Compound	Symmetry	System	Theory	Remark	Result
SbVS4	#187	spin-unpolarized	PBE+D3(BJ)	-	lattice constant a 3.353 Å; lattice constant c 11.63 Å; density 4.415 g/cm³; mean distance to the nearest neighbour 2.501 Å
SiC3	#25	under 4 GPa pressure	PBE+D3	-	calculated band gap 0.00 eV
Hf2Zr2Ti3N7	R3m	-0.75% biaxial strain in the (0001) plane	r²SCAN+rVV10	-	density of states within about 0.4 eV of the Fermi level 0.332 states/eV per atom
Ba2LaNbO6	#12	ε_biax = -2.4% in the (001) plane	DFT (PBEsol)	-	longest distance from Ba to its first shell of neighbours 2.730 Å; strain normal to the (001) plane 2.562 %
Pb4Zn2SeTe5	#6	uniaxial strain ∥ [100]: +1%	DFT (PBE)	-	calculated band gap 0.59 eV
MoSeTe	-	2D slab, biaxial in-plane strain ε = +1.2%	DFT (PBE)	-	hole mass (harmonic mean over directions) 0.628 m_e; energy relative to the unstrained cell 3.465 meV/atom; mean in-plane stress, positive in tension 1.322 N/m
Cd2SeS	#115	ε_biax = +1.5% in the (001) plane	SCAN	doubtful: the result may have an error that comes from the set-up or the analysis; without LO-TO splitting	highest zone-center phonon 277 cm-1
PbZnS2	#156	-	PBEsol+U	-	volume 24.9 Å³/atom
W2MoS5Se	-	2D slab, +1% uniaxial strain along the shortest lattice vector	DFT (PBEsol)	-	energy relative to the unstrained cell 1.173 meV/atom; uniaxial stress, positive in tension 1.348 N/m
TaSbO5	#6	-	DFT (PBE)	doubtful	hole mass (harmonic mean over directions) 2.181 m_e
Hf4Zr2SiGeO16	P-4m2	-	DFT (r2SCAN)	-	formation energy -3.33 eV/atom
MgZrTa2O8	#8	-	DFT (PBEsol)	doubtful	hole mass (harmonic mean over directions) 1.492 m_e